compound	space group	functional	magnetic moment [μB/atom]
HgCl	I4/mmm, No. 139	r²SCAN	0.00